DFT results

Compound, Space group, System, measured, Functional, Remark, Result
ScPt2Sn, P63/mmc, -, -, r²SCAN, -, unit-cell parameter a 4.446 angstrom; unit-cell parameter c 8.713 angstrom; crystallographic density Dx 12.33 g/cm³; mean nearest-neighbour distance 2.744 angstrom
IrNiSi4, P4/mmm, -, -, HISS, without LO-TO splitting, ω_max(Γ) 451 cm-1
W2GeSi3, P4/nmm, -, -, r2SCAN+D3(BJ)-ATM+SOC, -, calculated electronic band gap 0.00 eV
NiCuAg3, Cm, -, -, PET-OMat-S (machine-learned potential), -, formation energy per atom 0.15 eV/atom
TiAg5, P4/mmm, -, -, GGA-PBEsol, -, frequency of the lowest Γ-point optical mode (negative values denote imaginary frequencies) 63.58 cm-1; basal-plane ρe-ph at 300 K 15.75 micro-ohm cm; e-ph resistivity at 300 K (I ∥ c) 28.16 micro-ohm cm; λep 0.571; electron mean free path at 300 K 9.577 nm
HfTi2In3, P-3m1, -, -, rev-vdW-DF2, -, calculated electronic band gap 0.00 eV
Ni2CuIn, P4/mmm, -, -, SCAN, -, formation energy per atom -0.04 eV/atom
Au2SnSSe2, Cmc21, on the lattice of Ag2SnSSe2, -, r²SCAN, -, mean nearest-neighbour distance 2.497 angstrom; mean bond length between the Au site and its 4 nearest neighbours 2.675 angstrom
laitakarite (Bi4Se3), R-3m, -, -, vdW-DF-cx, -, frequency of the lowest Γ-point optical mode (negative values denote imaginary frequencies) 28.54 cm-1
La2MnZnN, P4/mmm, -, -, r²SCAN, -, DOS within ~0.4 eV of EF 0.569 states/eV per atom; highest spin moment of any atom 3.143 Bohr magnetons
BeZnTe2, R3m, +2.4% biaxial strain in the (0001) plane, -, PBEsol+D3(BJ), -, elastic strain energy 9.786 meV atom⁻¹; ⟨σ∥⟩ (tension positive) 2.775 GPa
TiVNb2N2, Imm2, -, -, GGA-PBEsol, -, longitudinal wave speed cL in a polycrystal 6.904 km/s; isotropic aggregate VS 3.640 km/s; elastic-constant Debye temperature TD 521.5 K
RhNiAl2, Pmma, -, -, SevenNet-l3i5 (machine-learned potential), -, volume 13.0 Å³/atom
ScHf3Nb2, P-62m, keeping the ScHf3Zr2 lattice, -, HSE06, -, calculated electronic band gap 0.00 eV
Cs2KMoBrF5, I4mm, -, -, HSEsol, doubtful: the cell and its end members may not have kept one structure, energy relative to the composition-weighted average of Cs2KMoBr6 and Cs2KMoF6 in their Fm-3m forms 38.97 meV atom⁻¹
HfSnS2Te2, P3m1, -, -, HSE06+D3(BJ), -, elastic modulus C33 43.09 GPa; elastic modulus C44 16.33 GPa; Voigt-Reuss-Hill Poisson ratio ν_VRH 0.266
cubic calcium fluoride, -, uniaxial [110] strain of -2%, "unstrained CaF2 (Fm-3m): electronic permittivity 2.05; unstrained CaF2 (fluorspar, Fm-3m): refractive index 1.434 (at 589 nm)", r2SCAN+D4, -, frequency of the lowest Γ-point optical mode (negative values denote imaginary frequencies) 256.2 cm-1; direction-averaged optical dielectric constant 2.200; static refractive index n(0) averaged over directions 1.483
Au5In, R32, -, -, LDA, doubtful: it includes the strain energy of another functional's geometry, formation energy per atom -0.08 eV/atom
ScCo2Sn, Fm-3m, at 15 GPa, ScCo2Sn (Fm-3m) at ambient pressure: saturation moment per atom 0.255 μB (at 4.2 or 5 K), GGA-PBEsol, -, net spin moment 0.25 μB per atom
Ba3SeO6, R-3, -, -, GGA-PBEsol, -, bulk modulus K 106 GPa
ZrNbAlC, P63mc, -, -, PBEsol+DMFT, -, max. long-lived d moment (PM state) 0.032 Bohr magnetons; maximum instantaneous local moment of a d shell 1.690 Bohr magnetons; effective mass enhancement 1.036
La2InAl, Fm-3m, -, -, rMS-RPBEl, -, formation energy per atom -0.45 eV/atom
Ba2CaH6, Fm-3m, -, -, HSE06, -, bulk modulus K 26 GPa
CaCo2Ge2, I4/mmm, -, -, r²SCAN, -, frequency of the lowest Γ-point optical mode (negative values denote imaginary frequencies) 153.0 cm-1
Ga6N2P3As, P3m1, -, -, r²SCAN, -, crystallographic density Dx 4.840 g/cm³; mean nearest-neighbour distance 2.164 angstrom; unit-cell parameter a 3.664 angstrom; unit-cell parameter c 18.13 angstrom; mean first-shell distance at the Ga site 2.233 angstrom
wolframite-type ScNbO4, P2/c, +2% biaxial strain in the (001) plane, -, r2SCAN-L, -, volume 12.0 Å³/atom
Li2MgHgF6, R3, "+3% uniaxial strain along [0001], other dimensions held", -, r²SCAN, -, frequency of the lowest Γ-point optical mode (negative values denote imaginary frequencies) 98.82 cm-1; direction-averaged optical dielectric constant 2.366; static refractive index n(0) averaged over directions 1.538; linear birefringence (e-ray index minus o-ray index) -0.010
wurtzite beryllium sulfide, -, under biaxial strain of -1% in the (0001) plane, -, HSE06, -, calculated Eg^dir 6.346 eV
KRb3Ag2Sb2, Pm, -, -, r²SCAN, -, εs 10.5
TaAu5, C2/m, at a pressure of 12 GPa, -, EAM (force field), doubtful: it relaxed to a cell whose proportions differ from the given one's by over 8%, volume 16.3 Å³/atom
Al4SbBi3, P-43m, -, -, rSCAN, -, volume 31.6 Å³/atom
KB2NbO6, R-3, -, -, N12, -, frequency of the lowest Γ-point optical mode (negative values denote imaginary frequencies) 102.0 cm-1; direction-averaged optical dielectric constant 3.497; static refractive index n(0) averaged over directions 1.870; linear birefringence (e-ray index minus o-ray index) -0.369